monoclinic BaAuNiF₆ in C2, monoclinic was studied in HLE16 (remark: doubtful: the cells may be in different spin or electronic states, so their differences needn't come from the stated change), where its magnetic moment per atom equals 0.11 Bohr magnetons per atom. orthorhombic Ta₂CoAg in Pmm2, orthorhombic was studied in optB88-vdW, where its magnetic moment per atom equals 0.03 Bohr magnetons per atom. Within GGA-PBEsol, trigonal PbMnWO₆ in P312, trigonal (AFM ↑↓↑↓) is found to have a magnetic moment per atom of 0.00 Bohr magnetons per atom. Within HSE06 hybrid DFT, cubic perovskite TlNiF₃ in Pm3̄m, cubic (+2% biaxial strain parallel to (110), zero out-of-plane strain) is found to have a magnetic moment per atom of 0.00 Bohr magnetons per atom. In the lab, unstrained TlNiF3 (6H, P63/mmc) shows a saturation moment per atom of 0.084 μB (77 K). Within HSE06 hybrid DFT, cubic YFe₄Cu₃O₁₂ in Im3̄, cubic (parallel magnetic moments) is found to have a magnetic moment per atom of 0.20 Bohr magnetons per atom. cubic LaCoZn₃ in Pm3̄m, cubic (at 15 GPa) was studied in GGA-PBEsol (remark: doubtful), where its magnetic moment per atom equals 0.00 Bohr magnetons per atom. rhombohedral CaGdPTe in R3m, rhombohedral was studied in HSE06 hybrid DFT, where its magnetic moment per atom equals 1.75 Bohr magnetons per atom. Mn2NbS4 in C2/m (on the lattice of Mn2VS4) was studied in GGA-PBEsol, where its magnetic moment per atom equals 0.58 Bohr magnetons per atom. Within optB88-vdW, trigonal Cr₂PdTe₆ in P3̄1m, trigonal (+1% uniaxial strain parallel to [112̄0]) is found to have a magnetic moment per atom of 0.57 Bohr magnetons per atom. Within LDA+U, orthorhombic SnVF₅ in Immm, orthorhombic (opposite spins on successive (001) layers) is found to have a magnetic moment per atom of 0.00 Bohr magnetons per atom. Within PBEsol+SOC, tetragonal USiS in P4/nmm, tetragonal is found to have a magnetic moment per atom of 0.42 Bohr magnetons per atom. hexagonal MnFe₃ in P6₃/mmc, hexagonal was studied in OFR2, where its magnetic moment per atom equals 0.00 Bohr magnetons per atom. Within DFT-LDA, hexagonal W₂Fe₃Si in P6₃/mmc, hexagonal (parallel magnetic moments) is found to have a magnetic moment per atom of 0.62 Bohr magnetons per atom. Within r2SCAN+rVV10, monoclinic Fe₁₀CoPd in C2/m, monoclinic is found to have a magnetic moment per atom of 2.49 Bohr magnetons per atom. Within r2SCAN+D3(BJ), triclinic C₁₂H₁₂Br₂Cl₂CuN₂ in P1̄, triclinic ((001)-plane biaxial strain: -1.5%) is found to have a magnetic moment per atom of 0.03 Bohr magnetons per atom. tetragonal FrMnBi in P4/nmm, tetragonal was studied in SCAN0, where its magnetic moment per atom equals 0.00 Bohr magnetons per atom. rhombohedral Cu₃TeO₃F₃ in R3, rhombohedral was studied in r2SCAN meta-GGA, where its magnetic moment per atom equals 0.20 Bohr magnetons per atom. hexagonal VCu₃ in P6₃/mmc, hexagonal (constrained to the VPd₃ lattice) was studied in r2SCAN meta-GGA, where its magnetic moment per atom equals 0.73 Bohr magnetons per atom. hexagonal Nb₂CrFe₃ in P6₃/mmc, hexagonal (+2.4% uniaxial strain parallel to [0001]) was studied in GGA-PBEsol, where its magnetic moment per atom equals 0.31 Bohr magnetons per atom. Within r2SCAN+SOC, tetragonal Ti₂AuAl in I4/mmm, tetragonal (constrained to the Hf₂AuAl lattice) is found to have a magnetic moment per atom of 0.48 Bohr magnetons per atom. Within GGA-PBEsol, tetragonal Ce₂Pt₄ZnSn₃ in P4̄m2, tetragonal ((110)-plane biaxial strain: -1.5%) is found to have a magnetic moment per atom of 0.17 Bohr magnetons per atom. Within GGA-PBEsol, cubic FeTi₂S₄ in F4̄3m, cubic ((111)-plane biaxial strain: -1.5%) is found to have a magnetic moment per atom of 0.00 Bohr magnetons per atom. Within r2SCAN+SOC, cubic Cs₂NaFeF₆ in Fm3̄m, cubic is found to have a magnetic moment per atom of 0.50 Bohr magnetons per atom. monoclinic FeNi₂S₄ in C2/m, monoclinic was studied in DFT-LDA, where its magnetic moment per atom equals 0.02 Bohr magnetons per atom.